Computed values

Compound; Space group; Theory; Critical temperature Tc (Coulomb pseudopotential μ* = 0.10) [K]; Critical temperature Tc (Coulomb pseudopotential μ* = 0.16) [K]
LiAg2Ge; Fm-3m, No. 225; r²SCAN; 1.1; 0.37
PaPt3; P63/mmc, No. 194; r²SCAN; 0.00; 0.00
Zr4InSnC2; P-6m2, No. 187; PBEsol+SOC; 0.00; 0.00
MgIn3; Pm-3m, No. 221; r²SCAN; 1.7; 0.66
WMo3; R-3m, No. 166; PBEsol+SOC; 0.72; 0.00
Mg5Ga2; Ibam, No. 72; r²SCAN; 0.62; 0.00
ZrIn2; I41/amd; r²SCAN; 0.00; 0.00
YTaB4; P6/mmm; PBEsol+SOC; 0.00; 0.00
HfGeTe; P4/nmm, No. 129; r²SCAN; 0.00; 0.00
MgCu4Sn; F-43m, No. 216; PBEsol+SOC; 0.00; 0.00
Mg2IrAg2; I4/mmm, No. 139; PBEsol+SOC; 0.00; 0.00
Ti5CN4; R-3m, No. 166; r²SCAN; 11; 5.5